DFT results

crystal; symmetry; system; functional; specific surface energy [J m-2]
AlTaO4; C2/m; (100) surface, 17.4 Å film; DFT (PBEsol); 1.57
TiZrGeSi3 (100) surface; C2; 6.5 Å film; PET-MAD-S 1.6 (machine-learned potential); 1.58